First-principles data

formula, symmetry, functional, remark, mixing enthalpy with respect to C2 Ga5N3As2 and C2 Al5N3As2 [meV/atom]
Al4GaN3As2, P1, vdW-DF-cx, doubtful: it includes the strain energy of another functional's geometry, 17.73
Al3Ga2N3As2, C2, DFT (PBEsol), -, 38.12